DFT results

| Formula | Symmetry | System | Theory | Remark | Result |
|---|---|---|---|---|---|
| MnRh$_3$Al$_2$ | No. 123 | - | MACE-MPA-0 (machine-learned potential) | not the ground state | lowest zone-center optical phonon frequency (negative if imaginary) 103.6 cm-1 |
| SrRuO$_3$ | No. 74 | - | MACE-MPA-0 (machine-learned potential) | - | enthalpy of formation -1.92 eV/atom |
| Ag$_2$SnSSe$_2$ | No. 36 | applied [010]–[100] shear of +3.38% | HSE06 | - | calculated E$_g$ (direct) 0.952 eV; elastic strain energy 1.176 meV per atom; stress in shear 0.408 GPa |
| SnGe | P63/mmc | - | r²SCAN | - | D$_{calc}$ 6.597 g/cm³; mean NN distance 2.890 Å; cell parameter a 4.006 Å; c-axis lattice parameter 6.931 Å; d$_{min}$(Sn–any atom) 2.890 Å |